{"compound": "SrAg2Al3", "space_group": "P6/mmm", "system": "Zn at the Ag position (ZnAg), 1 in 12", "method": "r2SCAN", "lattice parameter along the a axis [Å]": 5.630, "lattice parameter c [Å]": 4.397, "average distance from the impurity site to the 6 nearest atoms [Å]": 2.712, "volumetric strain based on volume per atom [%]": -0.328}
{"compound": "CuHg2AlTe4", "space_group": "Pmn21", "system": "Sn substituting for Al, 1 in 4", "method": "r2SCAN", "lattice parameter along the a axis [Å]": 8.928, "length of lattice vector b [Å]": 7.754, "lattice parameter c [Å]": 7.360, "average distance from the impurity site to the 4 nearest atoms [Å]": 2.911, "volumetric strain based on volume per atom [%]": 2.223}
{"compound": "Ni3Sn", "space_group": "P63/mmc", "system": "Rh substituting for Ni, 1 in 18", "method": "r2SCAN", "lattice parameter along the a axis [Å]": 5.278, "lattice parameter c [Å]": 4.224, "average distance from the impurity site to the 12 nearest atoms [Å]": 2.648, "volumetric strain based on volume per atom [%]": 1.396}
{"compound": "BaTiPt", "space_group": "P4/nmm", "system": "Ag at the Pt position (AgPt), 1 in 8", "method": "r2SCAN", "lattice parameter along the a axis [Å]": 4.586, "lattice parameter c [Å]": 7.619, "average distance from the impurity site to the 4 nearest atoms [Å]": 2.740, "volumetric strain based on volume per atom [%]": 0.841}
{"compound": "Mg6IrBi2", "space_group": "P31m", "system": "Ag at the Ir position (AgIr), 1 in 6", "method": "r2SCAN", "lattice parameter along the a axis [Å]": 7.927, "lattice parameter c [Å]": 3.804, "average distance from the impurity site to the 9 nearest atoms [Å]": 2.794, "volumetric strain based on volume per atom [%]": 0.678}
{"compound": "K4OBr2", "space_group": "I4/mmm", "method": "HSE06", "lattice parameter along the a axis [Å]": 5.180, "lattice parameter c [Å]": 16.63, "mass per unit volume [g/cm3]": 2.472, "mean NN distance [Å]": 2.792, "shortest interatomic distance [Å]": 2.556, "experiment": "a = 5.145, c = 16.527 Å (anti-K2NiF4 type)"}
{"compound": "Na3VO3S", "space_group": "R3c", "method": "r2SCAN", "lattice parameter along the a axis [Å]": 8.504, "lattice parameter c [Å]": 12.12}
{"compound": "HfTiFe2Ir2Ga2", "space_group": "P-4m2", "system": "Sn at the Ga position (SnGa) (site 1 of 2), 1 in 8", "method": "r2SCAN", "remark": "doubtful", "lattice parameter along the a axis [Å]": 4.305, "lattice parameter c [Å]": 6.142, "average distance from the impurity site to the 8 nearest atoms [Å]": 2.722, "volumetric strain based on volume per atom [%]": 2.599}
{"compound": "tetragonal Pt3Al", "space_group": "P4/mbm", "system": "Co at the Al position (CoAl), 1 in 8", "method": "r2SCAN", "lattice parameter along the a axis [Å]": 5.470, "lattice parameter c [Å]": 7.876, "average distance from the impurity site to the 10 nearest atoms [Å]": 2.688, "volumetric strain based on volume per atom [%]": -0.119}
{"compound": "MnPd6In", "space_group": "P4/mmm", "system": "Pb at the In position (PbIn), 1 in 4", "method": "r2SCAN", "lattice parameter along the a axis [Å]": 3.963, "lattice parameter c [Å]": 7.899, "average distance from the impurity site to the 12 nearest atoms [Å]": 2.849, "volumetric strain based on volume per atom [%]": 0.762}
{"compound": "V3Mo3B4", "space_group": "C2", "method": "r2SCAN", "lattice parameter along the a axis [Å]": 8.244, "length of lattice vector b [Å]": 8.264, "lattice parameter c [Å]": 3.095}
{"compound": "VCr2AlB4", "space_group": "Pmmm", "system": "Fe at the Cr position (Fe_Cr), 1 in 8", "method": "r2SCAN", "lattice parameter along the a axis [Å]": 2.937, "length of lattice vector b [Å]": 2.930, "lattice parameter c [Å]": 8.053, "average distance from the impurity site to the 6 nearest atoms [Å]": 2.160, "volumetric strain based on volume per atom [%]": -0.537}
{"compound": "CaAg4Al6", "space_group": "P-6m2", "system": "Cu substituting for Ag (9-fold site), 1 in 12", "method": "r2SCAN", "lattice parameter along the a axis [Å]": 7.427, "lattice parameter c [Å]": 4.154, "average distance from the impurity site to the 9 nearest atoms [Å]": 2.543, "volumetric strain based on volume per atom [%]": -1.463}
{"compound": "Au4Ag5In", "space_group": "C2/m", "method": "r2SCAN", "lattice parameter along the a axis [Å]": 14.91, "length of lattice vector b [Å]": 4.173, "lattice parameter c [Å]": 5.844, "mass per unit volume [g/cm3]": 13.48, "mean NN distance [Å]": 2.885, "β angle of the conventional unit cell [degrees]": 102.4}
{"compound": "Co2AlSi2", "space_group": "P-3m1", "system": "Be at the Si position (BeSi), 25% Be", "method": "r2SCAN", "lattice parameter along the a axis [Å]": 3.880, "lattice parameter c [Å]": 4.548, "average distance from the impurity site to the 11 nearest atoms [Å]": 2.501, "volumetric strain based on volume per atom [%]": -1.464}
{"compound": "Fe6Co4PdNi", "space_group": "P4mm", "system": "Mn at the Co position (MnCo) (next to 5 Co and 8 Fe), 25% Mn", "method": "PBEsol", "lattice parameter along the a axis [Å]": 2.710, "lattice parameter c [Å]": 18.47, "average distance from the impurity site to the 13 nearest atoms [Å]": 2.534, "volumetric strain based on volume per atom [%]": -0.616}
{"compound": "zinc blende MgSe", "space_group": "F-43m", "system": "S at the Se position (SSe), 1 in 27", "method": "r2SCAN", "lattice parameter along the a axis [Å]": 5.936, "average distance from the impurity site to the 4 nearest atoms [Å]": 2.483, "volumetric strain based on volume per atom [%]": -0.541}
{"compound": "RbMgH2F", "space_group": "P4/mmm", "system": "Ba substituting for Rb, 1 in 8", "method": "r2SCAN", "lattice parameter along the a axis [Å]": 4.122, "lattice parameter c [Å]": 4.100, "average distance from the impurity site to the 12 nearest atoms [Å]": 2.828, "volumetric strain based on volume per atom [%]": 2.223}
{"compound": "Sc2Mn3Al", "space_group": "R-3m", "method": "PBEsol", "lattice parameter along the a axis [Å]": 4.829, "lattice parameter c [Å]": 12.65, "mass per unit volume [g/cm3]": 5.495, "mean NN distance [Å]": 2.576, "average distance from Mn to its 12 nearest neighbors [Å]": 2.682}
{"compound": "Mg2CdZnTe4", "space_group": "I-42m", "method": "r2SCAN", "lattice parameter along the a axis [Å]": 6.430, "lattice parameter c [Å]": 25.39}
{"compound": "In4Ga3P3As4", "space_group": "Cm", "method": "r2SCAN", "lattice parameter along the a axis [Å]": 7.141, "length of lattice vector b [Å]": 4.123, "lattice parameter c [Å]": 23.77}
{"compound": "Na2NiPbO4", "space_group": "P2/m", "method": "r2SCAN", "lattice parameter along the a axis [Å]": 5.441, "length of lattice vector b [Å]": 3.235, "lattice parameter c [Å]": 5.671, "β angle of the conventional unit cell [degrees]": 108.1}
{"compound": "Sr4Ag", "space_group": "R-3m", "system": "Pd at the Ag position (PdAg), 1 in 7", "method": "PBEsol", "lattice parameter along the a axis [Å]": 8.697, "lattice parameter c [Å]": 10.61, "average distance from the impurity site to the 6 nearest atoms [Å]": 2.976, "volumetric strain based on volume per atom [%]": -1.133}
{"compound": "TiTaSe4", "space_group": "P-1", "method": "r2SCAN+rVV10", "lattice parameter along the a axis [Å]": 3.521, "length of lattice vector b [Å]": 6.111, "lattice parameter c [Å]": 7.124, "mass per unit volume [g/cm3]": 6.786, "mean NN distance [Å]": 2.567, "average distance from Ti to its 6 nearest neighbors [Å]": 2.565}
{"compound": "Ti2CSi", "space_group": "P63/mmc", "system": "Ga substituting for Si, 12.5% Ga", "method": "r2SCAN", "lattice parameter along the a axis [Å]": 3.051, "lattice parameter c [Å]": 12.86, "average distance from the impurity site to the 6 nearest atoms [Å]": 2.730, "volumetric strain based on volume per atom [%]": 0.727}
{"compound": "CaTiSb2", "space_group": "R-3m", "system": "Hf substituting for Ti, 25% Hf", "method": "r2SCAN", "lattice parameter along the a axis [Å]": 4.126, "lattice parameter c [Å]": 21.79, "average distance from the impurity site to the 6 nearest atoms [Å]": 2.897, "volumetric strain based on volume per atom [%]": 1.698}
{"compound": "hexagonal Gd2O2S", "space_group": "P-3m1", "method": "PBEsol", "lattice parameter along the a axis [Å]": 3.818, "lattice parameter c [Å]": 6.595, "mass per unit volume [g/cm3]": 7.551, "mean NN distance [Å]": 2.402, "shortest interatomic distance [Å]": 2.282, "experiment": "a = 3.851, c = 6.667 Å (hexagonal), density 7.3 g/cm³ (Tb-activated phosphor)"}
{"compound": "Mn3CuAl4", "space_group": "P4/mmm", "method": "r2SCAN", "lattice parameter along the a axis [Å]": 2.756, "lattice parameter c [Å]": 14.05}
{"compound": "MgRh2Al", "space_group": "P4/mmm", "system": "In at the Mg position (InMg), 1 in 8", "method": "r2SCAN", "lattice parameter along the a axis [Å]": 3.019, "lattice parameter c [Å]": 6.156, "average distance from the impurity site to the 14 nearest atoms [Å]": 2.857, "volumetric strain based on volume per atom [%]": 0.860}
{"compound": "Ba3GeO", "space_group": "I4/mcm", "method": "HSE06", "lattice parameter along the a axis [Å]": 7.575, "lattice parameter c [Å]": 10.78, "mass per unit volume [g/cm3]": 5.377, "mean NN distance [Å]": 2.859, "average distance from Ge to its 8 nearest neighbors [Å]": 3.616}
{"compound": "K2LiNiF6", "space_group": "Fm-3m", "system": "Rb substituting for K, 1 in 6", "method": "PBEsol", "lattice parameter along the a axis [Å]": 7.911, "average distance from the impurity site to the 12 nearest atoms [Å]": 2.828, "volumetric strain based on volume per atom [%]": 1.430}
{"compound": "AgCd2GaSe4", "space_group": "I-42m", "system": "As substituting for Se, 1 in 16", "method": "r2SCAN", "lattice parameter along the a axis [Å]": 6.088, "lattice parameter c [Å]": 11.58, "average distance from the impurity site to the 4 nearest atoms [Å]": 2.553, "volumetric strain based on volume per atom [%]": -0.061}